Computed values

At the PBEsol+SOC level, GdSc2ZnN in P4/mmm (at 5 GPa) shows a calculated band gap of 0.0 eV.
At the GGA-PBEsol level, tetragonal Ti-Bi compound Ti$_{7}$Bi in I4/mmm (biaxially strained by +3% in the (110) plane, cell otherwise fixed) shows a calculated band gap of 0.0 eV.